Simulation summary

| compound | system | functional | result |
|---|---|---|---|
| bare Si(111), with adatoms and rest atoms (2×2) | recoil ejection of Si from the surface, kick along the outward normal to the Si atom, which has 3 Si-Si bonds to the surface and lies 0.70 Å below the highest atom, 1.54 nm² cell at 0 K, one trajectory after a recoil of 7.681 eV | r2SCAN molecular dynamics | normal component of the Si kinetic energy after 7.55 fs 6.79 eV; normal component of the Si kinetic energy after 16 fs 4.76 eV; normal component of the Si kinetic energy after 24.59 fs 2.98 eV; normal component of the Si kinetic energy after 38.27 fs 1.57 eV; normal component of the Si kinetic energy after 57.26 fs 0.81 eV; normal component of the Si kinetic energy after 80.94 fs 0.50 eV |
| bare (100) face of Si0.5Ge0.5 reconstructed into a p(2×2) pattern of tilted dimers | recoil ejection of Si from the surface, kick 25° from the outward normal at a random open azimuth to the Si atom, which has 3 Si-Ge bonds to the surface and lies 0.88 Å below the highest atom, 1.22 nm² cell at 0 K, one trajectory after a recoil of 6.818 eV | r2SCAN molecular dynamics | normal component of the Si kinetic energy after 9.34 fs 5.01 eV; normal component of the Si kinetic energy after 18.02 fs 4.30 eV; normal component of the Si kinetic energy after 27.41 fs 3.64 eV; normal component of the Si kinetic energy after 37.96 fs 2.56 eV; normal component of the Si kinetic energy after 50.81 fs 1.56 eV; normal component of the Si kinetic energy after 69.84 fs 0.87 eV |